{"formula": "the reaction hfac* + N2H4* → Hhfac* + NH2NH* on Rh(111)", "case": "Hhfac: hexafluoroacetylacetone (enol), hfac: hexafluoroacetylacetonate", "xc": "optB88-vdW//rev-vdW-DF2", "remark": "not checked against measurements", "reaction energy (each species adsorbed separately) [eV]": -0.29}
{"formula": "amorphous Si3N4 with 4.3 NH2 and 4.3 NH per nm²", "case": "reaction N-H* + Ru(EtCp)(dmpd) → N-Ru(EtCp)* + Hdmpd (Ru(EtCp)(dmpd) = (2,4-dimethylpentadienyl)(ethylcyclopentadienyl)ruthenium) at a full inhibitor layer of acetic acid (bound by AcOH + NH2* → C2H3O2* + NH3; 4.3 per nm²), less one molecule per cell,, 1.16 nm² cell", "xc": "ωB97M-V//r²SCAN+rVV10", "remark": "not checked against measurements; its edge-sharing tetrahedra may be unusually reactive; one patch of a glass that a learned potential made; the slab has a lower form", "reaction energy (from the separated reactants to the adsorbed products) [eV]": 1.20, "reaction energy (from the separated reactants to the separated products) [eV]": 1.82}
{"formula": "CH2CO* dissociation into CH2* and CO* on Ru(0001)", "xc": "r²SCAN+rVV10//rev-vdW-DF2", "remark": "not checked against measurements", "reaction energy (each species adsorbed separately) [eV]": -0.72}
{"formula": "amorphous SiO2 with an areal OH density of 4.1 groups/nm²", "case": "reaction O-H* + O-Hf(NEt2)3* → (O)2Hf(NEt2)2* + HNEt2 (later ligand exchange; following O-H* + Hf(NEt2)4 → O-Hf(NEt2)3* + HNEt2; the grafted Hf is bonded to one O of the surface), cell cross-section 1.45 nm² parallel to the surface", "xc": "HSE06-D3(BJ)//r²SCAN+rVV10", "remark": "not checked against measurements; one patch of a glass that a learned potential made", "reaction energy (to the separated products, at the best site found) [eV]": -0.17}
{"formula": "dissociation of adsorbed HI into adsorbed H and adsorbed I on Si-terminated RhSi(011) with the MnP structure (b < a < c setting)", "xc": "rev-vdW-DF2", "remark": "not checked against measurements", "reaction energy (each species adsorbed separately) [eV]": -1.26}
{"formula": "clean Si0.75Ge0.25(001)-2×1, strained to the lattice of Si (−1.0%)", "case": "reaction C (adatom) + Si (top layer) → C (top layer) + Si (adatom) (an adatom's exchange into the top layer), 2.36 nm² cell", "xc": "r²SCAN+rVV10", "remark": "not checked against measurements; one random arrangement of the alloy", "reaction energy [eV]": -0.12}
{"formula": "bond scission of adsorbed CH3C(O)2CHC(CH3)O that gives CH3C(O)2CHC(CH2)O* and H* on molybdenum (110)", "xc": "r²SCAN+rVV10//rev-vdW-DF2", "remark": "not checked against measurements", "reaction energy (each species adsorbed separately) [eV]": -0.61}
{"formula": "dissociation step Al(N(CH3)2)F_ads → Al(N(CH3)2)_ads + F_ads at the Al/Ni-terminated (110) face of NiAl", "xc": "rev-vdW-DF2", "remark": "this method puts whole depositions too far uphill", "reaction energy (each species adsorbed separately) [eV]": 1.16}
{"formula": "bond scission of adsorbed CCO that gives C2* and O* on copper (111)", "xc": "optB88-vdW//rev-vdW-DF2", "remark": "not checked against measurements", "reaction energy (each species adsorbed separately) [eV]": 1.55}
{"formula": "bare W(110) surface", "case": "reaction Mo(cht)(CO)3 → C10H7MoO3* + H* (by C-H scission; Mo(cht)(CO)3 = tricarbonyl(cycloheptatriene)molybdenum), cell footprint 1.13 nm²", "xc": "optB88-vdW//r²SCAN+rVV10", "remark": "not checked against measurements", "reaction energy (from the separated reactants to the adsorbed products, with the surface annealed) [eV]": -5.76}
{"formula": "the reaction CH2CHCH* → CHCHCH* + H* on Co(0001)", "xc": "RPBE//rev-vdW-DF2", "remark": "not checked against measurements", "reaction energy (each species adsorbed separately) [eV]": 0.01}
{"formula": "reaction cyclo[C(CH2CH3)(Si)CHCHCHCH]* → (EtCp)* + Si* on Ni/Si-terminated NiSi(111)", "xc": "r²SCAN+rVV10//rev-vdW-DF2", "remark": "not checked against measurements", "reaction energy (each species adsorbed separately) [eV]": -0.91}